Simulation summary

| Crystal | Method | Barrier height ΦBn [eV] |
|---|---|---|
| V (110) on a Sr-terminated SrHfO₃ (101) substrate | r2SCAN+rVV10 with HSE06 band edges | 1.38 |